First-principles data

HSE06+D3(BJ) gives C$_{6}$H$_{8}$Cl$_{6}$Cu$_{2}$N$_{4}$ (P$\bar{1}$, No. 2) (-2.4% (001) biaxial strain, out-of-plane dimension fixed) (remark: not the ground state) a magnetization M of 0.08 Bohr magnetons per atom.
DFT (r2SCAN) gives ReRh5Ni2 (I4/mmm) a magnetization M of 0.23 Bohr magnetons per atom.